DFT results

B–Tl pair (neutral atoms, isolated), lowest electronic state found, positive if the Tl end is positive by scalar-relativistic r2SCAN -> dipole moment at R = 0.2 Å 0.05 D, dipole moment at R = 0.25 Å -0.18 D, dipole moment at R = 0.3 Å -0.39 D, dipole moment at R = 0.35 Å -0.29 D, dipole moment at R = 0.4 Å -0.14 D, dipole moment at R = 0.45 Å -0.05 D
clean (110) surface of NiAl, C atom (bonded to 3 H and N; one of 3 alike) of intact adsorbed AlH3(NMe3), coverage 1.08 per nm² by r2SCAN on r2SCAN+rVV10 geometries -> Q_Bader of C (ground state) 0.26 e, initial-state C 1s CLS range over like atoms (max − min) 0.25 eV
OH-terminated amorphous Al₂O₃ (7.2 OH nm⁻²), reaction tBuCOOH → O2CtBu* + H* (by O-H scission; tBuCOOH = pivalic acid), 1.11 nm² cell, gas at 10 Pa by transition-state theory on HSE06-D3(BJ)//r2SCAN+rVV10 (remark: r2SCAN+rVV10 missed its lab check on sticking probabilities; includes a surface proton's move; one patch of a glass that a learned potential made; the product can fall back, so it assumes a further step that takes 1 s; the slab has a lower form; with estimated vibrations) -> log10 of the site-normalised net rate (s⁻¹) at 150 °C, parallel reactions not considered 0.3, log10 of the site-normalised net rate (s⁻¹) at 250 °C, parallel reactions not considered 0.1, log10 of the site-normalised net rate (s⁻¹) at 350 °C, parallel reactions not considered -1.7, log10 of the site-normalised net rate (s⁻¹) at 450 °C, parallel reactions not considered -3.4
AlN(0001), with NH2 on three in four of the top Al atoms and NH3 on the rest, reaction N-H* + HfI4 → N-HfI3* + HI, 1.00 nm² cell by HSE06-D3(BJ)//r2SCAN+rVV10 (remark: r2SCAN+rVV10 missed its lab check on barriers; the polar slab has an unscreened field) -> activation barrier from the adsorbed state 0.54 eV, ETS − E(separated reactants) -1.81 eV
OH-terminated amorphous TiO₂ (4.1 OH nm⁻²), MoO2Cl2 adsorbed on a full inhibitor layer of butanethiol (bound by BuSH + OH* → C4H9S* + H2O; 2.7 per nm²), less one molecule per cell,, 1.46 nm² cell by optB88-vdW//r2SCAN+rVV10 (remark: not checked against measurements; includes a rearrangement of the surface; one patch of a glass that a learned potential made) -> molecular adsorption energy (negative if bound) -1.46 eV
a-InGaZnO₄ (low density, 4.75 g/cc), O atom (bonded to 1 In, 1 Ga and 2 Zn; 2.68 Å from the defect) at an O vacancy holding one H (charge +1; as H on metal; the missing O was bonded to 1 In, 1 Ga and 2 Zn; nearest metals Zn at 1.7 Å, Zn at 1.9 Å, Ga at 2.2 Å, In at 2.5 Å and Zn at 3.1 Å) by DFT-r2SCAN (remark: such values missed their lab check; a learned potential made the glass) -> C_Q(¹⁷O) 2.66 MHz, quadrupole asymmetry parameter η 0.31
RuAl [Pm-3m], interstitial H, most stable site, H next to 2 Ru and 2 Al by DFT-r2SCAN (remark: rough, from a coarse k-mesh) -> defect relaxation volume 3.1 Å³
gas-phase DI process e⁻ + (CF₃)₂C=CH₂ → 2e⁻ + CF₃C(CF₂)CH₂⁺ + F, parent molecule: hexafluoroisobutene by r2SCAN-D4//ωB97X-D3(BJ) -> minimum energy thermochemically required for the reaction at 0 K 12.86 eV
surface reaction C₂H₄(ads) + O(ads) → CH₂CH(ads) + OH(ads) on Cu(111) by harmonic transition-state theory on RPBE//rev-vdW-DF2 -> log₁₀(k1/s⁻¹), forward step, per site with θ = 1 for each adsorbed reactant, T = 200 °C 2.3, log₁₀(k1/s⁻¹), forward step, per site with θ = 1 for each adsorbed reactant, T = 300 °C 4.0, log₁₀(k1/s⁻¹), forward step, per site with θ = 1 for each adsorbed reactant, T = 400 °C 5.3, log10 of the site-normalized backward rate constant in s⁻¹ at unit coverages, 300 °C 6.1
fragmentation of adsorbed CH₂C(CH)CH₂ into CH₂CCH₂ and CH adspecies on Si-terminated t-WSi₂(112) by optB88-vdW//rev-vdW-DF2 (remark: the same calculation in rev-vdW-DF2 missed its lab check; the barrier may be too low, as DFT didn't follow the whole path) -> intrinsic activation energy of the surface step, from the adsorbed reactant 1.44 eV
aqueous cleavage of the Si-O bond of Si(C3H7)(OH)2-OSiH3 (a cluster model of a low-k film or a silane's monolayer) by OH⁻, 3 further explicit waters, etchant at 1 mol/L, associative path by ωB97M-V/SMD//B3LYP-D4 (remark: this method missed its lab check; the change with temperature is unreliable) -> Δ‡G at 80 °C (greatest increase from the reactants or any preceding local minimum) 61.8 kJ/mol, decadic logarithm of the Eyring–Polanyi rate per bond in s⁻¹ at 80 °C with etchant at 1 mol dm⁻³ 3.7
Lu₆Ni₂Ga [Immm], r2SCAN structure, axes a < b < c by PBEsol + Boltzmann transport with a constant relaxation time (remark: the same calculation in r2SCAN missed its lab check on Hall coefficients for a constant mean free path; a component's sign depends on the scattering that is assumed) -> ordinary low-field Hall coefficient RH for B ∥ a at 295 K (negative for electrons) -1.97 ×10⁻¹⁰ m³/C, ordinary Hall effect (OHE) coefficient in a weak b-axis magnetic field at 295 K (negative for electrons) 14.5 ×10⁻¹⁰ m³/C, low-field ordinary Hall coefficient RH at 295 K for B ∥ c 6.52 ×10⁻¹⁰ m³/C, orientationally averaged weak-field ordinary Hall coefficient at 295 K 6.36 ×10⁻¹⁰ m³/C